formula; symmetry; case; method; calculated band gap [eV]
Ba2GaNbO6; Fm-3m, no. 225; -1.5% biaxial strain in the (111) plane; r2SCAN+D3(BJ)-ATM; 3.80
Cl2PZn2; C2/m, no. 12; on the lattice of Hg2PCl2; DFT-LDA; 1.77
AlRu3Ta; Cmcm, no. 63; -; LDA (VWN); 0.00
AgCuHgS4Sn; I-4, no. 82; +2.25% biaxial strain in the (001) plane, other dimensions held; HSE; 0.78
HfN2OTi; I4mm, no. 107; -; PBEsol+U; 1.40
CsAgTe; P-6m2; -; HSE; 1.33
CaH2; Fm-3m, no. 225; -; r2SCANh; 1.15
AuRuScZr; P4mm, no. 99; on the lattice of ScZrRuRh; HSE; 0.00